First-principles data

## MgZn2F6 (P-31m)
HSE06 hybrid DFT results
lattice parameter along the a axis: 5.129 Å
unit-cell edge length c: 4.458 Å
theoretical density: 4.399 g/cm³
mean NN distance: 2.032 Å
closest atom–atom distance: 2.030 Å

## Au₄Cu (I4/mmm, no. 139), neutral vacancy on the gold sublattice (next to 8 Au and 4 Cu), calculated in a cell of 25 atoms
HSE12 results
electronic density of states near the Fermi level (within about 0.4 eV): 0.210 states/eV per atom

## (101)-oriented MgZr₄Cu surface (P4/mmm, no. 123), t_film = 12.1 Å
TM results
electronic density of states near the Fermi level (within about 0.2 eV): 0.977 states/eV per atom

## Ca₆Ag₁₆N (Im-3m, no. 229), neutral carbon at an interstitial site, 46-atom supercell, elemental reference states
r2SCAN meta-GGA results
energy of formation: 0.87 eV

## Rh8PbGe5Si2 (Pm), far pair
WC results
electronic density of states near the Fermi level (within about 0.4 eV): 0.466 states/eV per atom

## V₃CrMoAl (I4/mmm, no. 139)
r2SCAN-L results
remark: doubtful: it includes the strain energy of another functional's geometry
mixing enthalpy with respect to P4/mmm V₃Cr₂Al and P4/mmm V₃Mo₂Al: 18.74 meV/atom

## (100)-oriented RbSr₂BiO₅ surface (Immm, no. 71), t_film = 6.3 Å
r2SCAN meta-GGA results
ionization potential: 4.31 eV

## AgC2N2H4S (P-1), Zn substituting for Ag, 1 in 6
DFT (PBEsol) results
lattice parameter along the a axis: 5.977 Å
b-axis lattice constant: 6.327 Å
unit-cell edge length c: 7.066 Å
mean dopant–neighbour distance over the 2 closest atoms: 1.998 Å
atomic volume change ΔΩ/Ω_0: 0.413 %

## (010)-oriented La₃Co₂Ge₄ surface (C2/m, no. 12), t_film = 4.2 Å
DFT (PBEsol) results
electronic density of states near the Fermi level (within about 0.2 eV): 0.767 states/eV per atom

## Hf₂InTe₄ (P2/m, no. 10), neutral vacancy on the tellurium sublattice (5-fold site), 28-atom supercell, elemental reference states
BEEF-vdW results
remark: doubtful: it includes the strain energy of another functional's geometry
energy of formation: 2.08 eV

## (100)-oriented CrRu₂ surface (C2/m, no. 12), t_film = 13.9 Å
DFT (PBEsol) results
surface formation energy: 3.09 J/m²

## PuB₁₂ (plutonium dodecaboride) (Fm-3m, no. 225)
DFT (PBEsol) results
lattice parameter along the a axis: 7.417 Å
theoretical density: 6.085 g/cm³
mean NN distance: 1.778 Å
closest atom–atom distance: 1.697 Å
lab value: a = 7.484 Å (fcc), density = 5.842 g/cm³ (fcc)

## Rb2MoWBr12 (R-3m)
DFT-LDA results
net spin moment: 0.12 μ_B/atom

## Y3CoAl3Sn2 (P-62m)
DFT (PBEsol) results
lowest optical phonon frequency at Γ (imaginary shown as negative): 108.1 1/cm

## Pt₂Cu₃Al₂ (R3m, no. 160), neutral vacancy on the copper sublattice (next to 6 Al and 6 Cu), calculated in a cell of 28 atoms
vdW-DF2 results
electronic density of states near the Fermi level (within about 0.4 eV): 0.428 states/eV per atom

## L12 Pt₃Ag (Pm-3m, no. 221), zinc dopant on a platinum site, 1 of 24 replaced
r2SCAN meta-GGA results
ΔE_sub: -0.83 eV